DFT results

In the lab, BeO (wurtzite, P63mc) shows a formation enthalpy of -609.6 kJ/mol, or -3.159 eV/atom (298 K).
Q: What does HSE06 give for zinc-blende beryllium monoxide?
A: The heat of formation is -2.86 eV per atom.